Calculated properties

crystal, symmetry, functional, result
tetragonal InGa2P2As, #119, DFT (PBEsol), single-crystal elastic constant C13 54.52 GPa; single-crystal elastic constant C33 112.9 GPa; single-crystal elastic constant C44 53.22 GPa; Hill-averaged Poisson ratio 0.262; calculated Vickers hardness (empirical relation) 6.259 GPa; longitudinal acoustic velocity (polycrystalline average) 5.183 km/s
MgCd5ZnTe7, R3m, DFT (PBEsol), single-crystal elastic constant C13 28.06 GPa; single-crystal elastic constant C33 69.49 GPa; single-crystal elastic constant C44 12.47 GPa; Hill-averaged Poisson ratio 0.343; longitudinal acoustic velocity (polycrystalline average) 3.310 km/s; polycrystalline transverse sound velocity 1.617 km/s
rhombohedral MgLu2RhO6, #148, DFT (PBEsol), single-crystal elastic constant C13 66.48 GPa; single-crystal elastic constant C33 131.8 GPa; single-crystal elastic constant C44 48.30 GPa; largest local magnetic moment (spin contribution) 0.384 μ_B; Hill-averaged Poisson ratio 0.290; longitudinal acoustic velocity (polycrystalline average) 4.871 km/s
AuMgCu2, P4/mmm, DFT (PBEsol), single-crystal elastic constant C13 104.7 GPa; single-crystal elastic constant C33 157.4 GPa; single-crystal elastic constant C44 62.83 GPa; orientationally averaged unscreened plasma frequency 8.278 eV; ωp (basal plane) 8.204 eV; c-axis unscreened plasma energy 8.422 eV
tetragonal BaSr2Ga, #99, DFT (PBEsol), single-crystal elastic constant C13 11.18 GPa; single-crystal elastic constant C33 23.16 GPa; single-crystal elastic constant C44 12.47 GPa; orientationally averaged unscreened plasma frequency 2.522 eV; ωp (basal plane) 2.732 eV; c-axis unscreened plasma energy 2.036 eV
trigonal Ba3OS2, #164, DFT (PBEsol), single-crystal elastic constant C13 37.19 GPa; single-crystal elastic constant C33 83.75 GPa; single-crystal elastic constant C44 35.92 GPa; Hill-averaged Poisson ratio 0.297; longitudinal acoustic velocity (polycrystalline average) 4.163 km/s; polycrystalline transverse sound velocity 2.238 km/s
tetragonal Ti2PdIn, #123, DFT (PBEsol), single-crystal elastic constant C13 113.8 GPa; single-crystal elastic constant C33 197.1 GPa; single-crystal elastic constant C44 82.60 GPa; Hill-averaged Poisson ratio 0.347; longitudinal acoustic velocity (polycrystalline average) 5.027 km/s; polycrystalline transverse sound velocity 2.432 km/s
rhombohedral Ba4MgS5, #166, DFT (PBEsol), single-crystal elastic constant C13 37.71 GPa; single-crystal elastic constant C33 79.00 GPa; single-crystal elastic constant C44 34.87 GPa; Hill-averaged Poisson ratio 0.307; longitudinal acoustic velocity (polycrystalline average) 4.310 km/s; polycrystalline transverse sound velocity 2.275 km/s
rhombohedral ordered Sn0.2Si0.8C, #160, DFT (PBEsol), single-crystal elastic constant C13 63.92 GPa; single-crystal elastic constant C33 487.6 GPa; single-crystal elastic constant C44 127.7 GPa; Hill-averaged Poisson ratio 0.195; calculated Vickers hardness (empirical relation) 22.83 GPa; longitudinal acoustic velocity (polycrystalline average) 9.702 km/s
tetragonal ordered BeS0.8Te0.2, #119, DFT (PBEsol), single-crystal elastic constant C13 58.60 GPa; single-crystal elastic constant C33 139.1 GPa; single-crystal elastic constant C44 71.78 GPa; Hill-averaged Poisson ratio 0.225; longitudinal acoustic velocity (polycrystalline average) 7.187 km/s; polycrystalline transverse sound velocity 4.281 km/s
trigonal Cd2HgZnS4, #156, DFT (PBEsol), single-crystal elastic constant C13 46.67 GPa; single-crystal elastic constant C33 110.7 GPa; single-crystal elastic constant C44 16.76 GPa; Hill-averaged Poisson ratio 0.362; longitudinal acoustic velocity (polycrystalline average) 4.032 km/s; polycrystalline transverse sound velocity 1.874 km/s
trigonal ordered ZnSe0.25Te0.75, #156, DFT (PBEsol), single-crystal elastic constant C13 29.62 GPa; single-crystal elastic constant C33 104.4 GPa; single-crystal elastic constant C44 20.04 GPa; Hill-averaged Poisson ratio 0.301; longitudinal acoustic velocity (polycrystalline average) 3.875 km/s; polycrystalline transverse sound velocity 2.069 km/s
tetragonal Ag2Cu2TiTe4, #121, DFT (PBEsol), single-crystal elastic constant C13 44.74 GPa; single-crystal elastic constant C33 85.18 GPa; single-crystal elastic constant C44 20.78 GPa; Hill-averaged Poisson ratio 0.332; longitudinal acoustic velocity (polycrystalline average) 3.528 km/s; polycrystalline transverse sound velocity 1.768 km/s
tetragonal Cu2NiSn, #123, DFT (PBEsol), single-crystal elastic constant C13 120.3 GPa; single-crystal elastic constant C33 208.9 GPa; single-crystal elastic constant C44 66.31 GPa; orientationally averaged unscreened plasma frequency 7.045 eV; ωp (basal plane) 7.397 eV; c-axis unscreened plasma energy 6.283 eV
hexagonal LiBeBi, #186, DFT (PBEsol), single-crystal elastic constant C13 17.94 GPa; single-crystal elastic constant C33 108.2 GPa; single-crystal elastic constant C44 36.16 GPa; Hill-averaged Poisson ratio 0.191; longitudinal acoustic velocity (polycrystalline average) 3.888 km/s; polycrystalline transverse sound velocity 2.402 km/s
rhombohedral CsTl2InCl6, #146, DFT-LDA, single-crystal elastic constant C13 13.52 GPa; single-crystal elastic constant C33 9.17 GPa; single-crystal elastic constant C44 5.44 GPa; Hill-averaged Poisson ratio 0.405; longitudinal acoustic velocity (polycrystalline average) 1.971 km/s; polycrystalline transverse sound velocity 0.789 km/s